With transition-state theory on r²SCAN+rVV10, we obtain for H2 adsorbed on O-bound bis(tert-butylimido)(dimethylamido)molybdenum fragment from the reaction of Mo(NtBu)2(NMe2)2 with surface O-H (byproduct HNMe2) on amorphous HfO<sub>2</sub> having 6.7 OH per nm² (2.39 nm² slab cell, gas phase at 10 Pa) (remark: not checked against measurements; one patch of a glass that a learned potential made; the reference surface relaxed to a lower form) a log₁₀ of the equilibrium fractional surface coverage of the undissociated molecule at 250 °C, reactions excluded of -7.6.
With transition-state theory on rev-vdW-DF2//r²SCAN+rVV10, we obtain for tetrakis(dimethylamido)hafnium adsorbed on a full inhibitor layer of pentanenitrile (bound by BuCN → C5H8N* + ½ H2; 2.7 per nm²), less one molecule per cell, on bare W(110) surface (1.48 nm² slab cell, gas phase at 10 Pa) (remark: not checked against measurements; its electronic state is in doubt; with estimated vibrations) a log₁₀ of the equilibrium fractional surface coverage of the undissociated molecule at 250 °C, reactions excluded of -7.5.